First-principles data

Calculations on Mg2CdZn2Se5 (space group I-4m2) (on the lattice of Mg2CdZn2S5) with HSE06 yield a computed min. direct gap of 3.123 eV. Calculations on LiTlZrF₆ (space group P312) with PBEsol yield a volume per atom of 17 A^3/atom. With HSE06, we obtain for BaAu₂Sn (space group R-3m) (remark: without LO-TO splitting) a top zone-centre optical mode of 130 1/cm. With r2SCAN, we obtain for BaCa₃Pb₈ (space group R32) a lowest zone-center optical phonon frequency (negative if imaginary) of -62.48 1/cm.